[BEEF-vdW] yttrium niobium oxide YNbO₄ in P2/c (remark: doubtful: it includes the strain energy of another functional's geometry): heat of formation = -3.25 eV/atom
[HSE06 hybrid DFT] TiTa₃C₃Si in Cm (remark: doubtful: it includes the strain energy of another functional's geometry): heat of formation = -0.53 eV/atom
[PET-OMat-S (machine-learned potential)] scandium platinum tin germanide Sc₈Pt₆SnGe in Fmm2: heat of formation = -1.07 eV/atom
[HSE06 hybrid DFT] NbMo₃WAl intermetallic in Cm: heat of formation = -0.08 eV/atom
[DFT-LDA] WSi₂O₆ in C2/c (remark: doubtful: it includes the strain energy of another functional's geometry): heat of formation = -2.79 eV/atom
[DFT (PBEsol)] SrAu₂ZnGa intermetallic in I4̄m2: heat of formation = -0.55 eV/atom
[DFT-LDA] VPd3 in Pm-3m (remark: doubtful: it includes the strain energy of another functional's geometry): heat of formation = -0.22 eV/atom
[DFT (PBEsol)] Cd3Hg2Se3S2 in Cm: heat of formation = -0.42 eV/atom